According to HSE, YHfNb2Ge2 (P4mm) has a DOS near EF (about ±0.2 eV) of 0.536 states/eV per atom.